Formula, Space group, Case, Method, Remark, Result, expt.
Al3P2As, No. 119, "(1 0 0)-oriented surface, film 5.9 angstroms in thickness", HSE06@PBE, -, ionization potential 5.92 eV, -
Ba2S3, No. 109, -, DFT (PBE), -, atomic volume 30.0 Å³/atom, -
SnSiO4, No. 141, "Si_Sn^{×}, calculated in a cell of 36 atoms", DFT (PBE), -, average outward relaxation of the first-neighbor shell around the defect -0.009 Å; displacement d_max of the most displaced host atom 0.429 Å, -
α-Sn, -, "As_Sn, substitution level 1/32", DFT (PBEsol), -, D(E) averaged from about 0.4 eV below to about 0.4 eV above EF 0.140 states/eV per atom, -
ZrHfS4, No. 12, "freestanding sheet, 3-layer slab", r²SCAN+rVV10, -, electron affinity χ 5.29 eV, -
SnO, No. 31, "freestanding sheet, 2-layer slab", PBE0@PBE, -, ionization potential 6.14 eV, "SnO (P4/nmm): ionisation energy 4.65 eV (film, p-type, measured in air, photoelectron spectroscopy in air)"
Al2Ga3P2As3, No. 160, -, SevenNet-l3i5 (machine-learned potential), -, atomic volume 22.4 Å³/atom, -
AlIn2Sb2As, No. 44, "(0 1 0)-oriented surface, film 6.6 angstroms in thickness", r2SCAN meta-GGA, doubtful: it includes the strain energy of another functional's geometry, surface formation energy 0.54 J m⁻², -
Bi4Sb4Se5STe6, No. 6, -, PBE+D3(BJ), -, average bond length from S to its 3 closest atoms 2.770 Å; average bond length from Se to its 3 closest atoms 2.990 Å, -
Ti2ZrPb3O9, No. 6, "Hf_Ti (5-fold site), substitution level 1/4", PET-OMat-S+D3(BJ) (machine-learned potential), -, energy of substitution -1.33 eV, -
AlSc4N5, I4/m, "S substituting for N (next to 2 Al and 4 Sc), 1 in 15", DFT (PBE), doubtful, net spin magnetisation per cell 0.001 μ_B; maximum spin magnetic moment on a single atom 0.000 μ_B, -
NiAs-type ScTe, P63/mmc, under +1% of biaxial strain in the (0001) plane, DFT (PBEsol), -, D(E) averaged from about 0.4 eV below to about 0.4 eV above EF 0.750 states/eV per atom, -
WMoS2Se2, Cm, "sheet, 1 layer", optB88-vdW, -, electron affinity χ 4.16 eV, -
Si3Ge2Sn, No. 156, "(11-20)-oriented surface, H-terminated 8.1 Å slab", DFT (PBEsol), -, slab thickness between the outermost non-H nuclei 6.339 Å; d_min (non-H atoms only) 2.357 Å, -
InI, Cmcm, "(001) surface, 7.0 Å film", DFT (PBE), -, ionization potential 5.23 eV, -
TiGeO4, No. 186, -, DFT (PBEsol), -, density ρ 2.256 g/cm3; mean nearest-neighbour (NN) spacing 1.748 Å; lattice parameter along the a axis 5.771 Å; lattice constant c 9.416 Å; average bond length from Ti to its 4 closest atoms 1.795 Å; average bond length from Ge to its 4 closest atoms 1.738 Å, -
Sr6GaN5, P63/mcm, "C substituting for N (3-fold site), 1 in 10", r2SCAN meta-GGA, -, lattice parameter along the a axis 6.701 Å; lattice constant c 13.04 Å; mean distance between the dopant and the closest atom 1.953 Å; relative variation of the volume per atom 1.086 %, -
1T-HfS2, P-3m1, "sheet, 3 layers", PBE+D3(BJ), -, electron affinity χ 5.22 eV, -
NbTiBa2S6, No. 164, "(10-10)-oriented surface, film 17.5 angstroms in thickness", MACE-MPA-0 (machine-learned potential), -, surface formation energy 0.24 J m⁻², -
InNi2La2, No. 127, "(1 0 0)-oriented surface, film 7.5 angstroms in thickness", DFT (PBE), doubtful: it includes the strain energy of another functional's geometry, surface formation energy 1.06 J m⁻², -
beta-Li2SO4, No. 14, "(0 0 1)-oriented surface, film 7.9 angstroms in thickness", DFT (PBEsol), -, electron affinity χ 1.18 eV, -
CdMgS2, No. 160, "(11-20)-oriented surface, film 4.1 angstroms in thickness", r2SCAN meta-GGA, -, mean nearest-neighbour (NN) spacing 2.389 Å; slab thickness between the outermost nuclei 2.472 Å; minimum nearest-neighbour distance 2.360 Å, -
Ge4Bi3SbSe10, No. 6, -, PET-OMat-S (machine-learned potential), -, maximum phonon frequency at Γ (simulation cell) 200.4 cm⁻¹; ΔH_mix relative to Ge2Sb2Se5 (Cm) and Ge2Bi2Se5 (Cm) 0.797 meV atom⁻¹, -
BiSbSe2Te, No. 160, "freestanding sheet, 3-layer slab", PET-OMAD-S+D3(BJ) (machine-learned potential), -, cleaving energy 0.71 J m⁻², -